DFT results

Formula; Symmetry; System; Theory; Remark; Result
TiV4W; F-43m; -; DFT-r2SCAN; -; near-Fermi-level density of states (DOS, window half-width ≈ 0.4 eV) 1.400 states/eV per atom
orthorhombic Y2FeC4; Ibam; neutral missing C atom (7-fold site), 28 atoms per supercell; DFT-PBEsol; -; near-Fermi-level density of states (DOS, window half-width ≈ 0.4 eV) 0.339 states/eV per atom
monoclinic InGaNAs; Cm; (010) slab, film 3.7 angstroms in thickness; HSE12s; -; calculated VBM–CBM gap 2.30 eV
trigonal CoPt2Ni3; P3m1; -; PET-OMat-S (machine-learned potential); -; "single-crystal elastic constant C44 78.61 GPa; isotropic Poisson ratio (VRH) 0.306; vL (polycrystal) 4.983 km s⁻¹; transverse elastic wave velocity in the polycrystal 2.637 km s⁻¹; elastic Debye temperature θD 375.8 K"
triclinic cobalt pyroborate; P-1; substitutional Fe on the Co site (site 2 of 2), on 1 of 8 sublattice sites; AK13; -; "total spin moment per cell 25 μ_B; highest spin magnetic moment among all atomic sites 3.732 μ_B"
orthorhombic MnCr2TaO8; Cmmm; -; DFT-PBEsol; not the ground state; formation energy -2.16 eV atom⁻¹
monoclinic HgZn3Te4; Cm; (010) slab, film 10.9 angstroms in thickness; PBEsol+D3(BJ); doubtful: it includes the strain energy of another functional's geometry; surface energy σ 0.54 J m⁻²
monoclinic CoP2O7; C2; neutral missing O atom (site 1 of 4), 30 atoms per supercell; DFT-PBEsol; -; "near-Fermi-level density of states (DOS, window half-width ≈ 0.4 eV) 0.396 states/eV per atom; DOS spin polarization near EF -59.46 %; total spin moment per cell 5 μ_B; highest spin magnetic moment among all atomic sites 1.706 μ_B"
orthorhombic FrZnI3; Cmc2_1; (110) slab, film 14.5 angstroms in thickness; DFT-r2SCAN; -; VBM depth below vacuum 5.67 eV
LaYP2; P4/mmm; -; DFT-HSE06; -; near-Fermi-level density of states (DOS, window half-width ≈ 0.4 eV) 0.054 states/eV per atom
monoclinic Mg3Cd2Zn3S8; Pm; substitutional P on the S site (site 6 of 8), on 1 of 16 sublattice sites; DFT-HSE06; doubtful: a missing or small moment may come from starting with too little spin, or none; "calculated widest DOS gap near the Fermi level EF 2.567 eV; calculated highest occupied to lowest unoccupied eigenvalue gap 0.000 eV; total spin moment per cell 0.000 μ_B; highest spin magnetic moment among all atomic sites 0.000 μ_B"
InSiTe3; P-31m; Mo substituting for In, 1 in 6; PBEsol+SOC; -; "total spin moment per cell 2.975 μ_B; highest spin magnetic moment among all atomic sites 2.110 μ_B; magnitude of the largest atomic orbital magnetic moment 0.002 μ_B"
tetragonal Pd5Ni3; P4/mmm; substitutional Ag on the Ni site (site 1 of 2), x_Ag = 8.33%; DFT-PBEsol; -; "near-Fermi-level density of states (DOS, window half-width ≈ 0.4 eV) 1.448 states/eV per atom; DOS spin polarization near EF -48.53 %; total spin moment per cell 14.09 μ_B; highest spin magnetic moment among all atomic sites 0.862 μ_B"
Nb4Mo3Ru; Pmmm; -; MS1; -; calculated VBM–CBM gap 0.00 eV
tetragonal Ti5Ru3CoCu3; P4mm; neutral missing Ru atom (site 2 of 3), 48 atoms per supercell; DFT-PBEsol; -; "near-Fermi-level density of states (DOS, window half-width ≈ 0.4 eV) 0.919 states/eV per atom; DOS spin polarization near EF -4.76 %; total spin moment per cell 1.52 μ_B; highest spin magnetic moment among all atomic sites 0.880 μ_B"
Cs2SnBrI3; Immm; (100) surface, 11.5 Å film; HISS; doubtful: it includes the strain energy of another functional's geometry; surface energy σ 0.08 J m⁻²